With PBEsol, we obtain for Ge₃S₂Se (P3̄m1) a second-order elastic constant C44 of 73.58 GPa, a Poisson's ratio (Hill) of 0.203, a polycrystalline longitudinal sound velocity of 5.257 km/s, a S-wave velocity of the polycrystalline material of 3.209 km/s and a Debye temperature derived from elastic moduli of 389.8 K.
Calculations on FePtNi2 (R-3m) with EAM (force field) yield a second-order elastic constant C44 of 50.02 GPa, a Poisson's ratio (Hill) of 0.355, a polycrystalline longitudinal sound velocity of 4.251 km/s, a S-wave velocity of the polycrystalline material of 2.013 km/s and a Debye temperature derived from elastic moduli of 295.0 K.